Calculated properties

r2SCAN+rVV10 run on pristine (-111) facet of m-HfO2, surface Hf atom (bonded to 6 O, and to O of the adsorbate; 1.1 Å below the adsorbate-free surface's top heavy atom) beside intact adsorbed SiMe3(OMe), surface coverage 0.76 nm⁻² finished: smallest bonded Hf–O distance = 2.08 Å, d_max(Hf–O) = 2.29 Å, Hf(surface)-O(adsorbate) bond distance = 2.34 Å